Computed values

Calculations on a nearest-neighbor V_O–C_N pair in sinoite (disilicon dinitride oxide) (charge 0, spin 1/2, about C1 symmetry, nucleus: Si with 1 O at 1.63 Å, 2 N at 1.72 to 1.73 Å and 1 C at 1.81 Å, 1.81 Å from the atom with the most spin) with DD-PBE0 on HSE06 geometries yield a net spin on the atom (in its Voronoi cell) of 0.018 electrons.
Calculations on a nearest-neighbor P_Si–O_C pair in 4H-silicon carbide [#186] (4H polytype, charge +2, spin 1/2, on the hexagonal site of C and the quasi-cubic site of Si, about Cs symmetry, nucleus: Si with 4 C at 1.87 to 1.92 Å, 3.09 Å from the atom with the most spin, mean of 2 alike) with r²SCAN on HSE06 geometries yield a net spin on the atom (in its Voronoi cell) of 0.007 electrons.
With r²SCAN on HSE06 geometries, we obtain for the Cr_i defect in silicon-I (charge +1, spin 5/2, about Td symmetry, nucleus: Si with 4 Si at 2.36 Å, 6.09 Å from the atom with the most spin, mean of 24 alike) a net spin on the atom (in its Voronoi cell) of 0.005 electrons.
Calculations on a nearest-neighbor V_O–V_O pair in hafnium orthosilicate [#141] (charge -3, spin 1/2, about C1 symmetry, nucleus: Hf with 6 O at 2.11 to 2.68 Å and 1 Hf at 3.06 Å, 3.06 Å from the atom with the most spin) with DD-PBE0 on HSE06 geometries yield a net spin on the atom (in its Voronoi cell) of 0.206 electrons.
Calculations on a nearest-neighbor O_i–H_i pair in baddeleyite-type hafnium dioxide (charge 0, spin 1/2, about C1 symmetry, nucleus: Hf with 7 O at 2.04 to 2.24 Å, 4.32 Å from the atom with the most spin) with DD-PBE0 on HSE06 geometries (remark: this charge is never the stable one) yield a net spin on the atom (in its Voronoi cell) of 0.003 electrons.
Calculations on interstitial Ta in β-Si3N4 [P63/m] (charge 0, spin 1/2, about S6 symmetry, nucleus: Ta with 6 N at 2.44 Å and 6 Si at 2.76 Å, part of the defect and with the most spin) with DD-PBE0 on HSE06 geometries yield a net spin on the atom (in its Voronoi cell) of 0.761 electrons.
Calculations on F on O's site next to a vacancy of Ga in beta-Ga2O3 [C2/m] (charge -1, spin 1/2, on the Ga site with 4 O at a mean 1.84 Å and the O site with 3 Ga at a mean 1.91 Å, about Cs symmetry, nucleus: F with 2 Ga at 1.95 to 1.96 Å, part of the defect, 6.31 Å from the atom with the most spin) with PBEsol on HSE06 geometries yield a net spin on the atom (in its Voronoi cell) of 0.000 electrons.
Calculations on the C_O defect in alpha-aluminium oxide [#167] (charge +3, spin 1/2, about C1 symmetry, nucleus: Al with 5 O at 1.76 to 2.07 Å and 1 C at 2.16 Å, 2.16 Å from the atom with the most spin) with r²SCAN on HSE06 geometries yield a net spin on the atom (in its Voronoi cell) of 0.036 electrons.
Calculations on a nearest-neighbor V_Ge–V_Ge pair in α-germanium (at the measured lattice, charge -2, spin 1, about C2h symmetry, nucleus: Ge with 3 Ge at 2.48 to 2.52 Å, with the most spin, mean of 4 alike) with DD-PBE0 on HSE06 geometries (remark: the ground state is unsure; probably depends on the cell's size) yield a net spin on the atom (in its Voronoi cell) of 0.123 electrons.
Calculations on the Cu_C defect in cubic diamond (carbon) (charge -2, spin 1/2, about Cs symmetry, nucleus: C with 4 C at 1.53 to 1.55 Å, 3.97 Å from the atom with the most spin) with r²SCAN on HSE06 geometries yield a net spin on the atom (in its Voronoi cell) of 0.022 electrons.
With r²SCAN on HSE06 geometries, we obtain for Ge on Si's site next to interstitial O in alpha-quartz SiO2 [P3221] (charge +1, spin 1/2, about C1 symmetry, nucleus: O with 1 O at 1.31 Å and 1 Ge at 1.93 Å, part of the defect and with the most spin) a net spin on the atom (in its Voronoi cell) of 0.486 electrons.
Calculations on a nearest-neighbor H_i–V_Ga pair in zincblende gallium(III) arsenide (charge -1, spin 1/2, about Cs symmetry, nucleus: As with 4 Ga at 2.45 to 2.47 Å, 4.15 Å from the atom with the most spin, mean of 2 alike) with DFT-HSE06 (remark: probably depends on the cell's size) yield a net spin on the atom (in its Voronoi cell) of 0.022 electrons and a net p spin on the atom (in its PAW sphere) of 0.013 electrons.
With DD-PBE0 on HSE06 geometries, we obtain for a nearest-neighbor V_O–V_O pair in cubic yttrium(III) oxide (charge +1, spin 1/2, about C2 symmetry, nucleus: Y with 5 O at 2.18 to 2.30 Å, 3.62 Å from the atom with the most spin, mean of 2 alike) a net spin on the atom (in its Voronoi cell) of 0.132 electrons.
Calculations on a nearest-neighbor V_N–Fe_Ga pair in wurtzite gallium(III) nitride [#186] (charge +1, spin 5/2, about Cs symmetry, nucleus: Ga with 4 N at 1.94 to 1.95 Å, 3.19 Å from the atom with the most spin, mean of 2 alike) with DFT-HSE06 yield a net spin on the atom (in its Voronoi cell) of 0.012 electrons, a net s spin on the atom (in its PAW sphere) of 0.002 electrons, a net p spin on the atom (in its PAW sphere) of 0.006 electrons and a net d spin on the atom (in its PAW sphere) of 0.004 electrons.
With DFT-HSE06, we obtain for a vacancy of Ga in zinc-blende GaP [F-43m] (charge -1, spin 1, about C3v symmetry, nucleus: Ga with 4 P at 2.36 to 2.37 Å, 4.58 Å from the atom with the most spin, mean of 6 alike) a net spin on the atom (in its Voronoi cell) of -0.001 electrons, a net s spin on the atom (in its PAW sphere) of -0.001 electrons, a net p spin on the atom (in its PAW sphere) of -0.002 electrons and a net d spin on the atom (in its PAW sphere) of 0.001 electrons.
With r²SCAN on HSE06 geometries, we obtain for a nearest-neighbor V_Si–V_Ge pair in zincblende Si0.5Ge0.5 [#216] (an ordered alloy, charge -1, spin 1/2, about C1 symmetry, nucleus: Si with 3 Ge at 2.47 to 2.61 Å and 2 Si at 2.78 to 2.82 Å, 4.41 Å from the atom with the most spin) (remark: the ground state is unsure; sensitive to the k-mesh) a net spin on the atom (in its Voronoi cell) of 0.025 electrons.